Calculations on an O atom (bonded to 1 In, 1 Ga and 1 Zn; 2.57 Å from the defect) at an O vacancy holding one H (charge -1; as H on metal; the missing O was bonded to 2 In and 2 Zn; nearest metals Zn at 1.7 Å, Zn at 1.9 Å, In at 2.7 Å, In at 2.7 Å and Ga at 3.2 Å) in a-InGaZnO4 obtained at a quenching rate of 270 K ps⁻¹ with LAK on r²SCAN geometries (remark: such values missed their lab check; a learned potential made the glass; metals trap two of the electrons, and in HSE06 such forms are almost never as stable as charge +1; includes a lasting rearrangement of the glass) yield a C_Q(¹⁷O) of -3.20 MHz.